First-principles data

Ir2Si (space group Pnma), Co on the Si site, 1 in 8 / DFT-HSE06 / D(E) averaged from about 0.4 eV below to about 0.4 eV above E_F: 0.277 states/eV per atom / degree of spin polarisation around E_F: 7.89 % / total spin moment m_s of the cell: 2.701 μB / largest local magnetic moment (spin contribution): 2.312 μB
HfPt2NiSi4 (space group Pm), neutral Hf vacancy, 32-atom cell / DFT-PBEsol / D(E) averaged from about 0.4 eV below to about 0.4 eV above E_F: 0.355 states/eV per atom
L12 FePd3 (space group Pm-3m), Al on the Fe site, 1 in 8 / DFT-r2SCAN / D(E) averaged from about 0.4 eV below to about 0.4 eV above E_F: 0.688 states/eV per atom / degree of spin polarisation around E_F: -36.53 % / total spin moment m_s of the cell: 30.98 μB / largest local magnetic moment (spin contribution): 3.576 μB
AsBa2 (space group Fm-3m) / DFT-PBEsol / D(E) averaged from about 0.4 eV below to about 0.4 eV above E_F: 0.785 states/eV per atom
Ga3GePd4 (space group R3) / DFT-HSE06 / D(E) averaged from about 0.4 eV below to about 0.4 eV above E_F: 0.189 states/eV per atom
CS2SeY4 (space group P2/m), Br on the S site (site 2 of 2), 1 in 8 / DFT-HSE06 / D(E) averaged from about 0.4 eV below to about 0.4 eV above E_F: 0.244 states/eV per atom
V15W (space group Cmmm) / HISS / D(E) averaged from about 0.4 eV below to about 0.4 eV above E_F: 1.167 states/eV per atom
Ag6Au5In3 (space group P3m1), Sn on the In site (site 3 of 3), 11.1% Sn / DFT-r2SCAN / D(E) averaged from about 0.4 eV below to about 0.4 eV above E_F: 0.280 states/eV per atom
Al3Pt4SiSr2 (space group C222), neutral native Si interstitial, 30-atom cell / DFT-HSE06 / D(E) averaged from about 0.4 eV below to about 0.4 eV above E_F: 0.357 states/eV per atom
Nb3S4 (space group P-3m1), Mo on the Nb site (site 1 of 2), 1 in 12 / DFT-r2SCAN / D(E) averaged from about 0.4 eV below to about 0.4 eV above E_F: 0.322 states/eV per atom
Co4NbTi (space group C2/m) / DFT-PBEsol / D(E) averaged from about 0.4 eV below to about 0.4 eV above E_F: 1.420 states/eV per atom
AgLaPt4 (space group F-43m) / BEEF-vdW / D(E) averaged from about 0.4 eV below to about 0.4 eV above E_F: 0.586 states/eV per atom
Al5TaZn2 (space group C2/m) / vdW-DF-cx / D(E) averaged from about 0.4 eV below to about 0.4 eV above E_F: 0.368 states/eV per atom
Al3Pd (space group P21/m), Cd on the Al site (3-fold site), 2.08% Cd / DFT-r2SCAN / D(E) averaged from about 0.4 eV below to about 0.4 eV above E_F: 0.251 states/eV per atom
BCaRu (space group P4/nmm), neutral vacant Ru site, 24-atom cell / DFT-HSE06 / D(E) averaged from about 0.4 eV below to about 0.4 eV above E_F: 0.411 states/eV per atom
HfNbO8Ti2 (space group Pmm2), neutral vacant O site (site 5 of 8), 24-atom cell / HISS / D(E) averaged from about 0.4 eV below to about 0.4 eV above E_F: 0.197 states/eV per atom